First-principles data

r²SCAN ΔSCF on r²SCAN+rVV10 geometries run on bare Ir(111) slab, Mg atom (in C5H5Mg; bonded to 5 C, and to 3 Ir of the surface) of reacted MgCp2 (split into C5H5Mg (on Ir) and C5H5 (on Ir)), surface concentration Γ = 0.98 nm⁻² (remark: its lab check passed, but had no case like this; its calibration, in a metal, may not carry over; other products may be lower) finished: core-level Mg 2p3/2 binding energy (from the Fermi level, calibrated to one measured line) = 49.55 eV
HSE06 ΔSCF on r²SCAN+rVV10 geometries run on clean MgO(100), surface Mg atom (bonded to 3 O, and to F of the adsorbate; 0.6 Å above the adsorbate-free surface's top heavy atom) beside reacted XeF2 (split into Xe (with no bond to the surface) and 2 × F (on Mg)), surface concentration Γ = 0.71 nm⁻² (remark: its lab check passed, but had no case like this; its calibration, in a metal, may not carry over; other products may be lower) finished: core-level Mg 2p3/2 binding energy (from the vacuum level of the adsorbate-free surface, calibrated to one measured line) = 54.48 eV